Computed values

formula	space group	case	method	remark	result	measured
Na$_4$Ga$_3$Si$_3$O$_{12}$Cl sodalite	-	-	r2SCAN	signs depend on the cell's orientation	second-order nonlinear coefficient d$_{14}$ 0.76 pm/V	-
1T-zirconium disulphide	#164	T = 300 K	r2SCAN+rVV10	-	cubic anharmonicity of the forces at classical thermal amplitudes as a percentage of the harmonic term 17; 4ph percentage of the scattering rate of heat-carrying modes 6; percent of lattice heat conduction due to interband phonon tunneling 1	-
hexagonal barium titanium trisulfide	#194	-	r2SCAN	has imaginary modes	softest phonon mode frequency (negative if unstable) -162 cm^-1	-
Na$_3$Ca$_2$TaO$_6$	#70	holes	r2SCAN+SOC	-	Seebeck coefficient at 600 K and a carrier concentration of 1e+18 cm⁻³ 824 uV/K; Seebeck coefficient at 600 K and a carrier concentration of 1e+19 cm⁻³ 626 uV/K; Seebeck coefficient at 600 K and a carrier concentration of 1e+20 cm⁻³ 428 uV/K; Seebeck coefficient at 600 K and a carrier concentration of 1e+21 cm⁻³ 232 uV/K	-
Li4SnS4	Pnma	-	r2SCAN	-	F$_{vib}$(50 K) 44 meV per atom; F$_{vib}$(100 K) 42 meV per atom; F$_{vib}$(200 K) 28 meV per atom; F$_{vib}$(298 K) 5 meV per atom; F$_{vib}$(600 K) -107 meV per atom; F$_{vib}$(1000 K) -313 meV per atom	-
CaAuIn$_2$	#63	-	r2SCAN	-	Drude plasma energy 4.6 eV; ⟨v_F²⟩^(1/2) 0.82 ×10⁶ m/s; ω$_{log}$ 9.5 meV; Allen–Dynes root-mean-square phonon frequency ω$_2$ 12 meV; λ⟨ω²⟩ 42 meV²; λ-weighted median phonon energy 10 meV	-
Mg$_3$ZnO$_4$	#8	T = 600 K	r2SCAN	-	cubic anharmonicity of the forces at classical thermal amplitudes as a percentage of the harmonic term 26; 4ph percentage of the scattering rate of heat-carrying modes 11; percent of lattice heat conduction due to interband phonon tunneling 3	-
LiBaP	P63/mmc	at 600 K	r2SCAN+rVV10	-	phonon thermal conductivity along the a axis 1.7 W/mK; κ$_{ph}$ ∥ b 1.7 W/mK; lattice thermal conductivity κ$_l$ in the c direction 1.5 W/mK	-
ZnGa$_2$S$_4$ (zinc gallium sulfide)	#111	conduction-band electrons	HSE06+SOC	-	(S²σ/τ)_max at room temperature 3.9 ×10¹⁰ W/(m K² s); (S²σ/τ)_max at T = 600 K 15 ×10¹⁰ W/(m K² s); (S²σ/τ)_max at T = 900 K 32 ×10¹⁰ W/(m K² s)	-
AgInSnS$_4$	#74	-	r2SCAN	-	Ag-projected ⟨ω$_{ph}$⟩ 78 cm^-1; In-projected ⟨ω$_{ph}$⟩ 117 cm^-1; Sn-projected ⟨ω$_{ph}$⟩ 131 cm^-1; S-projected ⟨ω$_{ph}$⟩ 247 cm^-1	-
ZnIn$_2$SnO$_6$	#146	T = 300 K	r2SCAN	-	κ$_L$ 7.0 W/mK; k$_L$ (no isotope scattering) 7.0 W/mK; phonon thermal conductivity κ$_{ph}$ in grains of size 100 nm 4.2 W/mK; lattice component of thermal diffusivity 2.6 mm²/s; isochoric heat capacity per unit volume 2.71 MJ/(m³ K); heat-capacity-weighted anharmonic linewidth (% of frequency) 2.1	-
AlPS$_4$ (aluminium thiophosphate)	#16	conduction-band electrons	r2SCAN+SOC	-	(S²σ/τ)_max at room temperature 12 ×10¹⁰ W/(m K² s); (S²σ/τ)_max at T = 600 K 21 ×10¹⁰ W/(m K² s); (S²σ/τ)_max at T = 900 K 24 ×10¹⁰ W/(m K² s)	-
Ba$_5$CaTe$_6$	#12	T = 600 K	r2SCAN+rVV10	-	phonon thermal conductivity along the a axis 1.8 W/mK; κ$_{ph}$ ∥ b 1.7 W/mK; lattice thermal conductivity κ$_l$ in the c direction 1.8 W/mK	-
BaYAuTe2Se	Cmcm	-	r2SCAN+SOC	The undoped crystal's own electrons and holes change the coefficient by 10 μV/K or more up to 10¹⁸ per cm³ at 900 K, and the second set's often at heavier doping and lower temperature too. Those values hang on the gap, and on giving electrons and holes the same relaxation time. r2SCAN usually makes a gap too narrow. HSE06 gives these bands a gap of 1.18 eV	intrinsic carrier concentration at 600 K 6.2e+15 cm^-3; intrinsic carrier concentration at 900 K 2.3e+17 cm^-3	-
LaRhTe	#216	-	r2SCAN	signs depend on the cell's orientation	second-order nonlinear coefficient d$_{14}$ -91.5 pm/V	-
Ba$_2$SrWO$_6$	#12	conduction-band electrons	r2SCAN+SOC	-	Seebeck coefficient at 900 K and a carrier concentration of 1e+18 cm⁻³ -725 uV/K; Seebeck coefficient at 900 K and a carrier concentration of 1e+19 cm⁻³ -527 uV/K; Seebeck coefficient at 900 K and a carrier concentration of 1e+20 cm⁻³ -331 uV/K; Seebeck coefficient at 900 K and a carrier concentration of 1e+21 cm⁻³ -150 uV/K	-
SiNF	#31	-	r2SCAN+rVV10	-	rms atomic displacement of silicon per Cartesian direction at 0 K 0.042 Å; rms atomic displacement of nitrogen per Cartesian direction at 0 K 0.051 Å; rms atomic displacement of fluorine per Cartesian direction at 0 K 0.064 Å	-
BaSr$_3$Sn$_2$	#26	-	r2SCAN	-	high-frequency dielectric constant 13.9; ε$_0$ − ε$_∞$ 11.8; refraction index 3.73; double refraction 0.143; below-gap reflectance 0.333; electronic polarisability 46.5 Å³ per formula unit	-
Ca$_4$YO(BO$_3$)$_3$ (calcium yttrium oxoborate)	#8	conduction-band electrons	r2SCAN+SOC	-	(S²σ/τ)_max at room temperature subject to abs(S) ≥ 100 μV/K 3.6 ×10¹⁰ W/(m K² s)	-
MgZnSe$_2$	#31	holes	HSE06+SOC	-	Seebeck coefficient at 600 K and a carrier concentration of 1e+18 cm⁻³ 630 uV/K; Seebeck coefficient at 600 K and a carrier concentration of 1e+19 cm⁻³ 432 uV/K; Seebeck coefficient at 600 K and a carrier concentration of 1e+20 cm⁻³ 241 uV/K; Seebeck coefficient at 600 K and a carrier concentration of 1e+21 cm⁻³ 89 uV/K	-
WMnMg2O6	R3	600 K	r2SCAN+U	-	upper cut-off frequency enclosing 50% of the integrated spectral thermal conductivity κ(ω) for 100 nm grains 73 cm^-1; upper cut-off frequency enclosing 90% of the integrated spectral thermal conductivity κ(ω) for 100 nm grains 184 cm^-1	-
La3BeInS7	P63	-	r2SCAN	-	single-crystal elastic constant C11 97.7 GPa; single-crystal elastic constant C12 32.9 GPa; single-crystal elastic constant C13 37.5 GPa; single-crystal elastic constant C33 77.9 GPa; single-crystal elastic constant C44 33.0 GPa	-
PSe$_2$	#12	-	r2SCAN+rVV10	has imaginary modes; without LO-TO splitting	maximum zone-center phonon frequency (no LO-TO splitting) 404 cm^-1	-
Ba4MnSn3O12	Im-3m	-	r2SCAN+U	-	Ba-projected ⟨ω$_{ph}$⟩ 117 cm^-1; Mn-projected ⟨ω$_{ph}$⟩ 288 cm^-1; Sn-projected ⟨ω$_{ph}$⟩ 218 cm^-1; O-projected ⟨ω$_{ph}$⟩ 376 cm^-1	-
RbZnP$_3$O$_9$	#155	-	r2SCAN	has imaginary modes; without LO-TO splitting	maximum zone-center phonon frequency (no LO-TO splitting) 1264 cm^-1	-
BiMg2VO6	Cmcm	-	r2SCAN	has imaginary modes; without LO-TO splitting	maximum zone-center phonon frequency (no LO-TO splitting) 953 cm^-1	-
alpha-strontium monouranate	-	-	r2SCAN	-	E$_{hull}$ 0.0 meV per atom; atomisation energy per atom 6.55 eV per atom; ρ 7.86 g/cm³; formation energy E$_f$ calculated with spin–orbit coupling (SOC) -3.485 eV per atom	formation enthalpy = -3.394 eV/atom (α, 298 K, solution calorimetry)
SrTe2	I4/mcm	at 300 K	r2SCAN+rVV10	-	cubic anharmonicity of the forces at classical thermal amplitudes as a percentage of the harmonic term 22; 4ph percentage of the scattering rate of heat-carrying modes 8; percent of lattice heat conduction due to interband phonon tunneling 5	-
CsLaCdTe$_3$	#63	-	r2SCAN+SOC	-	thermopower of the undoped material at 900 K assuming DOS-proportional scattering -190 uV/K	-
Hg(IO$_3$)$_2$ (mercury diiodate)	#4	-	r2SCAN+rVV10 and r2SCAN	signs depend on the cell's orientation	e$_{34}$ 0.22 C/m2; e$_{36}$ -0.19 C/m2	-
Zn2Pt3O8	C2/m	-	r2SCAN+SOC	-	undoped electrical conductivity over relaxation time at 900 K 0.00089 ×10¹⁸ per Ω m s	-
Ba3SeS2	P-3m1	holes	HSE06+SOC	-	Seebeck coefficient at room temperature and a carrier concentration of 1e+18 cm⁻³ 529 uV/K; Seebeck coefficient at room temperature and a carrier concentration of 1e+19 cm⁻³ 337 uV/K; Seebeck coefficient at room temperature and a carrier concentration of 1e+20 cm⁻³ 174 uV/K; Seebeck coefficient at room temperature and a carrier concentration of 1e+21 cm⁻³ 89 uV/K	-